crystal  space group  case  theory  remark  result
first transition state in the aqueous cleavage of the Si-O bond of Si(OH)2-O in the ring Si(OH)2O(SiH2O)3 (a cluster model of SiO2) by F⁻ with NH4⁺  -  3 further explicit waters, etchant at 1 mol/L, its parts already together, associative path; at this point: Si-F forms  B3LYP-D4/C-PCM  -  distance between the central Si and the leaving O 1.665 angstrom; unsigned wavenumber of the imaginary mode 154 cm-1; length of the forming Si–F bond 2.233 angstrom; angle of the bond being formed to the leaving-group bond 177 degrees
molybdenum phosphide  P-6m2, #187  germanium diffusing interstitially  PBEsol on r²SCAN geometries  not checked against measurements  in-plane migration barrier, (001) plane 1.43 eV; migration energy for three-dimensional diffusion 1.52 eV; dissolution energy of Ge at the rate-limiting saddle point (reference: bulk germanium) 7.16 eV; true interstitial energy above the ground-state configuration on a host lattice site 0.95 eV; Em for the direct interstitial mechanism, solute never residing on a host site 0.57 eV
SiH2(NEt2)2 adsorbed on Si(111), with one Cl on each top Si atom  -  molecular adsorption, coverage 0.65 nm⁻²  rev-vdW-DF2//r²SCAN+rVV10  not checked against measurements; the gap nearly closes, so it's sensitive to the cell and method  adsorption energy, negative when adsorption is favourable -0.52 eV
theta-Al2O3  C2/m  vacancy of O next to a vacancy of O, charge +1, spin 1/2, on the O site with 3 Al at a mean 1.83 Å and the O site with 3 Al at a mean 1.79 Å, about C1 symmetry, nucleus: Al with 5 O at 1.83 to 1.96 Å, 3.23 Å from the atom with the most spin  r²SCAN on HSE06 geometries  this charge is never the stable one; the isotropic part lacks core polarization  a_iso(²⁷Al) 35.9 MHz; ²⁷Al anisotropic hyperfine constant b (A∥ = a + 2b) 3.62 MHz
nickel monosilicide  Pnma, #62  vacancy-assisted lanthanum migration, substitutional on the Si site, paired with a Si vacancy, b < a < c setting  optB86b-vdW on r²SCAN geometries  not checked against measurements; an upper bound; activation energies built on it missed their lab check  activation energy for migration in the [010] direction 1.57 eV; upper-bound migration barrier for diffusion in the (001) plane 2.18 eV; Em (3D), upper bound 2.49 eV
[Rh(SO4)(H2O)5]+ in aqueous media  -  octahedral, singlet, ligand bound by 1 sulfuryl O; ligand, in any protonation state: sulfate  B3LYP-D4/C-PCM with 12 explicit outer waters  -  mean interatomic distance from Rh to the ligand's sulfuryl O 2.026 angstrom; ⟨r(Rh–OH2)⟩ 2.054 angstrom; number of H-bonds donated to outer-shell waters 8; number of H-bonds accepted from outer-shell waters 3
wurtzite aluminum nitride  P63mc, #186  boron replacing aluminum complexed with germanium replacing aluminum, charge 0, spin 1/2, about C1 symmetry, nucleus: Al with 4 N at 1.85 to 1.90 Å, 3.24 Å from the atom with the most spin  r²SCAN on HSE06 geometries  this charge is never the stable one; the isotropic part lacks core polarization  a_iso(²⁷Al) 38.7 MHz; ²⁷Al anisotropic hyperfine constant b (A∥ = a + 2b) 2.79 MHz
Co replacing Si at the (211) twin in C11b-structured MoSi2  -  solute coverage of one atom per 0.85 nm²  RPBE  not checked against measurements; the solute relaxes over 1 Å off that site  min E_seg vs. substitutional solute in bulk MoSi2 (E_seg < 0: segregation favored) -2.15 eV
the aqueous cleavage of the Si-C bond of Si(OH)3-CH3 (a cluster model of a low-k organosilicate) by HF2⁻  -  2 further explicit waters, etchant at 1 mol/L, associative path  PBE0-D3(BJ)/SMD//B3LYP-D4  this method missed its lab check; the change with temperature is unreliable  common logarithm of the transition-state theory (TST) rate per bond per second in 1 molar etchant at 80 °C -11.4
Bi3SbTe6  R-3m, #166  arsenic interstitial, alloy with ordered site occupancies  DD-RSH-CAM  a lower state may be missing; spin-orbit coupling matters here, and is left out; this method missed its lab check  transition level ε(+1/+3) measured from the VBM 0.31 eV; transition level ε(+1/+3) measured down from the CBM 0.25 eV; transition level ε(-1/+1) measured from the VBM 0.34 eV; transition level ε(-1/+1) measured down from the CBM 0.22 eV
As vacancy with 2 added H near the interface of Al2O3 on Ga-terminated GaAs(001)  -  1.7 Å into GaAs from interface 1 (cation-terminated top (001) face of GaAs, in contact with Al2O3)  TASK  one site in one model; one charge is only metastable; the same calculation in HSE06 missed its lab check  trap energy ET − EV for the -2/-3 transition, with respect to the GaAs valence band 1.71 eV
surface reaction Ni(CH2CHCH2)2* → Ni(CH2CHCH2)(CH2CHCH)* + H* on silicon-terminated NiSi2(111) precovered with 5.2 CH2CHCH2/nm²  -  surface cell area 1.15 nm²  rev-vdW-DF2  this method missed its lab check on clean surfaces' barriers; the surface itself rearranges; it may split as it lands; the layer has a lower arrangement that the search missed; the layer rearranges into a higher form than its reference, and a lower one may exist; the search may have missed a lower arrangement of the layer  ETS − EIS, with the adsorbed reactant as initial state 1.80 eV
α-cristobalite SiO2(101) with 4.9 single silanols per nm²  -  band of the bend of OH bonded to Si (mixed with the Si-O stretch of OH bonded to Si; motion of the slab's own bonds; the 3rd highest in wavenumber of 3 such; one mode per cell) at the reacting site after the step Hf-O-H* + ZnEt2 → Hf-O-ZnEt* + C2H6 (earlier: HfCl4 binds at O-H and loses Cl as HCl, then H2O replaces the grafted group's Cl with OH, releasing HCl (three times)), 1.6 nm² cell  r²SCAN+rVV10  such values missed their lab check in r2SCAN+rVV10; the product may have lower forms  ν̃_harm 877 cm-1
pristine RuAl(110)  -  ordered monolayer of the carboxylic acid C19H38O2 (R-COOH → RCOO* + ½ H2, R = octadecyl), 3.19 × 10¹⁴ molecules/cm², 2 per cell  rev-vdW-DF2  this kind of calculation missed its lab check; r2SCAN+rVV10's magnetism here may be an artefact  molecular layer thickness, taken as the vertical distance from the uncoated surface's top atom to the layer's top atom, H not counted 15.3 angstrom
diamond-cubic Ge  Fd-3m  Ga on Ge's site next to N on Ge's site, in its lowest form at each charge  HSE06 hybrid DFT  -  formation energy relative to the unstrained crystal at -1.5% hydrostatic volume strain, charge -2, Fermi energy at the valence band edge -127 meV; formation energy relative to the unstrained crystal at +1.5% hydrostatic volume strain, charge -2, Fermi energy at the valence band edge 114 meV; E_f(ε) − E_f(0) for charge state q = -2 with EF at the VBM, biaxial strain ε = -2% in the (001) plane, most favorable orientation -527 meV; E_f(ε) − E_f(0) for charge state q = -2 with EF at the VBM, biaxial strain ε = +2% in the (001) plane, most favorable orientation -219 meV; change in defect formation energy at -1% strain under uniaxial stress along [110] for charge state -2, most favorable orientation, Fermi level at the VBM -263 meV; change in defect formation energy at +1% strain under uniaxial stress along [110] for charge state -2, most favorable orientation, Fermi level at the VBM -117 meV
4H-silicon carbide  P63mc, #186  vanadium replacing silicon complexed with the fluorine interstitial, 4H polytype, charge -2, spin 1, on the hexagonal site of Si, about Cs symmetry, nucleus: C with 3 Si at 1.81 to 1.88 Å and 1 V at 2.08 Å, 2.08 Å from the atom with the most spin, mean of 3 alike  PBEsol on HSE06 geometries  -  isotropic ¹³C hyperfine coupling constant -10.1 MHz; ¹³C anisotropic hyperfine parameter b (A∥ = a + 2b) -0.23 MHz; integrated spin magnetization in the atom's Voronoi volume -0.007 electrons